Mo(110)-(2×1) with 0.5 ML of O in threefold hollow sites, C atom (in CH3; bonded to 3 H, and to 2 Mo of the surface) of reacted Hf(MeCp)2Me(OMe) (split into C13H17HfO (on Mo and O) and CH3 (on Mo)), adsorption density 0.55 nm⁻² / PBEsol ΔSCF on r²SCAN+rVV10 geometries (remark: its lab check passed, but had no case like this; other products may be lower) / C 1s core-level binding energy relative to EF (calibrated against one experimental peak): 283.60 eV
bare (0001)-oriented ruthenium surface, C atom (bonded to 3 H and Hf, and to 3 Ru of the surface) of intact adsorbed HfCp2Me2, adsorption density 0.99 nm⁻² / PBEsol ΔSCF on r²SCAN+rVV10 geometries (remark: its lab check passed, but had no case like this; partly dissociated, with a bond stretched by over 18%) / C 1s core-level binding energy relative to EF (calibrated against one experimental peak): 284.97 eV
TMS-functionalized α-cristobalite SiO2(101) with 2.4 O-TMS and 2.4 OH per nm², C atom (in a molecule with no bond to the surface; bonded to 3 H and C; one of 4 alike) of intact adsorbed Zr(NEtMe)4, adsorption density 0.61 nm⁻² / HSE06 ΔSCF on r²SCAN+rVV10 geometries (remark: its lab check passed, but had no case like this; one of several forms of this termination) / C 1s BE (vs. E_vac of the adsorbate-free surface, one-point calibration to experiment): 289.49 eV
amorphous InGaZnO4 with 6.9 OH per nm², C atom (bonded to 2 H, N and C) of intact adsorbed (3-dimethylaminopropyl)dimethylindium, coverage 0.86 per nm² / PBEsol ΔSCF on r²SCAN+rVV10 geometries (remark: its lab check passed, but had no case like this; one small patch, and a learned potential made the glass; the surface is metastable, as it has a lower form; partly dissociated, with a bond stretched by over 18%; a bond of the surface opens) / C 1s BE (vs. E_vac of the adsorbate-free surface, one-point calibration to experiment): 290.29 eV
hydroxylated (1-102) surface of α-Al2O3 with OH coverages of 4.1 nm⁻² (terminal) and 4.1 nm⁻² (bridging), C atom (in CH3; bonded to 3 H, and to Al of the surface) of reacted AlMe3 (split into C2H6Al (on Al and O) and CH3 (on Al)), adsorption density 0.82 nm⁻² / PBEsol ΔSCF on r²SCAN+rVV10 geometries (remark: its lab check passed, but had no case like this; other products may be lower) / C 1s BE (vs. E_vac of the adsorbate-free surface, one-point calibration to experiment): 287.61 eV
hydroxylated m-ZrO2(-111) at a bridging OH coverage of 4.5 nm⁻², C atom (bonded to 2 H, N and C) of intact adsorbed BuNH2, adsorption density 0.75 nm⁻² / PBEsol ΔSCF on r²SCAN+rVV10 geometries (remark: its lab check passed, but had no case like this; a bond of the surface opens) / C 1s BE (vs. E_vac of the adsorbate-free surface, one-point calibration to experiment): 290.51 eV
bare (110)-oriented tungsten surface, C atom (bonded to 3 H and N; one of 8 alike) of intact adsorbed Ti(NMe2)4, adsorption density 0.88 nm⁻² / PBEsol ΔSCF on r²SCAN+rVV10 geometries (remark: its lab check passed, but had no case like this; at best metastable, as a reacted form is lower; the hole is probably overscreened in this small cell; a charge-transfer final state, so the main line may lie higher) / C 1s core-level binding energy relative to EF (calibrated against one experimental peak): 286.10 eV
bare θ-TaN(0001), ending in Ta, C atom (in C6MoO6; bonded to O and Mo; one of 2 alike) of reacted Mo(CO)6 (split into C5MoO5 (on Ta) and CO (on Ta)), adsorption density 1.12 nm⁻² / RPBE ΔSCF on r²SCAN+rVV10 geometries (remark: its lab check passed, but had no case like this; the surface is metastable, as it has a lower form; other products may be lower) / C 1s core-level binding energy relative to EF (calibrated against one experimental peak): 285.47 eV
bare Pd(111), C atom (bonded to 3 H and C) of intact adsorbed EtOH, coverage 0.95 per nm² / RPBE ΔSCF on r²SCAN+rVV10 geometries / C 1s core-level binding energy relative to EF (calibrated against one experimental peak): 284.30 eV
hydroxylated m-HfO2(-111) with terminal and bridging OH coverages of 2.3 and 2.3 nm⁻², C atom (bonded to O and Co; C-O 1.14 Å, C-Co 1.78 Å) of intact adsorbed Co(CO)3(NO), adsorption density 0.76 nm⁻² / r²SCAN ΔSCF on r²SCAN+rVV10 geometries (remark: its lab check passed, but had no case like this; a bond of the surface opens; less sure, as electrons probably drifted into a level that the hole pulls down) / C 1s BE (vs. E_vac of the adsorbate-free surface, one-point calibration to experiment): 292.00 eV
β-Si3N4(0001) surface with 6.0 NH2 and 6.0 NH groups per nm², C atom (in a molecule with no bond to the surface; bonded to 2 H, N and C; C-N 1.46 Å, C-C 1.53 Å; one of 5 alike) of intact adsorbed Ta(NtBu)(NEt2)3, adsorption density 0.67 nm⁻² / HSE06 ΔSCF on r²SCAN+rVV10 geometries (remark: its lab check passed, but had no case like this) / C 1s BE (vs. E_vac of the adsorbate-free surface, one-point calibration to experiment): 290.29 eV
bare (0001)-oriented cobalt surface, C atom (in C3H9Si; bonded to 3 H and Si; one of 3 alike) of the adsorbed product of the step SiHMe3 → SiMe3* + H*, adsorption density 1.19 nm⁻² / r²SCAN ΔSCF on r²SCAN+rVV10 geometries (remark: its lab check passed, but had no case like this; the product may have lower forms) / C 1s core-level binding energy relative to EF (calibrated against one experimental peak): 283.41 eV
hydroxylated wz-ZnO(0001) (5.6 μ-OH nm⁻²), C atom (in C2H7OSn; bonded to 3 H and Sn; one of 2 alike) of the adsorbed product of the step O-SnMe3* + H2O → O-SnMe2(OH)* + CH4 (earlier: SnMe4 binds at O-H and loses Me as CH4), adsorption density 0.92 nm⁻² / r²SCAN ΔSCF on r²SCAN+rVV10 geometries (remark: its lab check passed, but had no case like this; the slab has an unscreened polarization field; the slab's own field lowers the top's lines by roughly 0.2 eV against the substrate's; the product may have lower forms) / C 1s BE (vs. E_vac of the adsorbate-free surface, one-point calibration to experiment): 287.95 eV
hydroxylated anatase TiO2 (001) facet with 4.7 singly coordinated OH groups per nm², C atom (bonded to 3 H and C) of intact adsorbed EtCOOH, adsorption density 0.78 nm⁻² / r²SCAN ΔSCF on r²SCAN+rVV10 geometries (remark: the real surface's full reconstruction is left out) / C 1s BE (vs. E_vac of the adsorbate-free surface, one-point calibration to experiment): 290.36 eV
bare Ir(111), C atom (in C2H4; bonded to 2 H and C, and to Ir of the surface; one of 2 alike) of the adsorbed product of the step Et* → CH2=CH2* + H* (earlier: Et is adsorbed alone), coverage 0.98 per nm² / RPBE ΔSCF on r²SCAN+rVV10 geometries (remark: the product may have lower forms) / C 1s core-level binding energy relative to EF (calibrated against one experimental peak): 283.06 eV
clean TiN(100) surface, C atom (in C4H12NSi; bonded to N and 3 C) of the adsorbed product of the step SiH2(NHtBu)2 → SiH2(NHtBu)* + NHtBu*, adsorption density 0.86 nm⁻² / PBEsol ΔSCF on r²SCAN+rVV10 geometries (remark: its lab check passed, but had no case like this; the program warned about the relaxation's electronic state; the product may have lower forms; the hole is probably overscreened in this small cell) / C 1s core-level binding energy relative to EF (calibrated against one experimental peak): 287.62 eV
Si(100)(2×1) with 0.5 ML NH2 and 0.5 ML H paired on each dimer, with NH2 confined to one side of the row, C atom (bonded to 3 H and Al; one of 3 alike) of intact adsorbed AlMe3, adsorption density 0.85 nm⁻² / PBEsol ΔSCF on r²SCAN+rVV10 geometries (remark: its lab check passed, but had no case like this) / C 1s BE (vs. E_vac of the adsorbate-free surface, one-point calibration to experiment): 287.12 eV
bare (111)-oriented copper surface, C atom (in C4H10AlO; bonded to 3 H and C; one of 2 alike) of the adsorbed product of the step AlMe2(OiPr) → AlMe(OiPr)* + Me*, adsorption density 1.14 nm⁻² / r²SCAN ΔSCF on r²SCAN+rVV10 geometries (remark: its lab check passed, but had no case like this; the product may have lower forms) / C 1s core-level binding energy relative to EF (calibrated against one experimental peak): 284.66 eV
clean C54-TiSi2(001) slab, C atom (in C5H5; bonded to H and 2 C, and to Ti of the surface; one of 5 alike) of reacted HfCp(NMe2)3 (split into C6H18HfN3 (on Si and Ti) and C5H5 (on Ti)), adsorption density 0.64 nm⁻² / PBEsol ΔSCF on r²SCAN+rVV10 geometries (remark: its lab check passed, but had no case like this; the thin slab distorts; the surface is metastable, as it has a lower form; other products may be lower) / C 1s core-level binding energy relative to EF (calibrated against one experimental peak): 284.52 eV
bare GaAs(110), C atom (bonded to H and 2 C) of intact adsorbed hexafluoroacetylacetone (enol), coverage 0.74 per nm² / r²SCAN ΔSCF on r²SCAN+rVV10 geometries (remark: its lab check passed, but had no case like this) / C 1s BE (vs. E_vac of the adsorbate-free surface, one-point calibration to experiment): 289.00 eV
H-terminated Ge(100)-(2×1) (one H per dimer atom), C atom (in C2H6In; bonded to 3 H and In; one of 2 alike) of the adsorbed product of the step Ge-H* + InMe3 → Ge-InMe2* + CH4, adsorption density 0.78 nm⁻² / r²SCAN ΔSCF on r²SCAN+rVV10 geometries (remark: its lab check passed, but had no case like this; the product may have lower forms) / C 1s BE (vs. E_vac of the adsorbate-free surface, one-point calibration to experiment): 288.24 eV
pristine Si0.5Ge0.5(100) with buckled dimers in a p(2×2) arrangement, C atom (bonded to 3 H and Si; one of 2 alike) of intact adsorbed SiMe2(NMe2)2, adsorption density 0.82 nm⁻² / PBEsol ΔSCF on r²SCAN+rVV10 geometries (remark: its lab check passed, but had no case like this; one random arrangement of the alloy; at best metastable, as a reacted form is lower) / C 1s BE (vs. E_vac of the adsorbate-free surface, one-point calibration to experiment): 289.42 eV
clean NiSi(010) surface (indexed in Pnma with b as the shortest axis), C atom (bonded to 3 H and N; one of 6 alike) of intact adsorbed HfCp(NMe2)3, adsorption density 0.44 nm⁻² / PBEsol ΔSCF on r²SCAN+rVV10 geometries (remark: its lab check passed, but had no case like this; the thin slab distorts; the surface is metastable, as it has a lower form) / C 1s core-level binding energy relative to EF (calibrated against one experimental peak): 285.73 eV
hydroxylated rutile SnO2(110) with 4.7 terminal and 4.7 bridging OH per nm², C atom (in C2H5Ga; bonded to 2 H, C and Ga) of the adsorbed product of the step O-H* + O-GaEt2* → (O)2GaEt* + C2H6 (earlier: GaEt3 binds at O-H and loses Et as C2H6), adsorption density 0.78 nm⁻² / HSE06 ΔSCF on r²SCAN+rVV10 geometries (remark: its lab check passed, but had no case like this; the product may have lower forms) / C 1s BE (vs. E_vac of the adsorbate-free surface, one-point calibration to experiment): 289.13 eV
bare 4H-SiC(11-20), surface C atom (bonded to H and 3 Si; level with the adsorbate-free surface's top heavy atom) beside reacted acetylacetone (enol) (split into C5H7O2 (on C and Si) and H (on C)), adsorption density 0.93 nm⁻² / HSE06 ΔSCF on r²SCAN+rVV10 geometries (remark: other products may be lower) / C 1s BE (vs. E_vac of the adsorbate-free surface, one-point calibration to experiment): 288.63 eV / carbon 1s core-electron binding energy shift (ΔCEBE) from the same level in the substrate: 0.74 eV
clean AlN(10-10) surface, C atom (bonded to O and Mo, and to N of the surface; C-O 1.33 Å, C-Mo 2.22 Å, C-surface N 1.35 Å) of intact adsorbed Mo(CO)6, adsorption density 1.08 nm⁻² / PBEsol ΔSCF on r²SCAN+rVV10 geometries (remark: its lab check passed, but had no case like this; a bond of the surface opens; less sure, as electrons probably drifted into a level that the hole pulls down) / C 1s BE (vs. E_vac of the adsorbate-free surface, one-point calibration to experiment): 290.94 eV
adsorbate-free β-Ga2O3(010), C atom (bonded to H, 2 C and Hf) of intact adsorbed HfCp(NMe2)3, adsorption density 0.73 nm⁻² / HSE06 ΔSCF on r²SCAN+rVV10 geometries (remark: its lab check passed, but had no case like this; the surface is metastable, as it has a lower form; partly dissociated, with a bond stretched by over 18%; a bond of the surface opens) / C 1s BE (vs. E_vac of the adsorbate-free surface, one-point calibration to experiment): 289.41 eV
pristine CoSi2(111) terminated by a complete Si–Co–Si triple layer, C atom (bonded to 3 H and N) of intact adsorbed HNEtMe, adsorption density 0.91 nm⁻² / r²SCAN ΔSCF on r²SCAN+rVV10 geometries (remark: its lab check passed, but had no case like this) / C 1s core-level binding energy relative to EF (calibrated against one experimental peak): 286.00 eV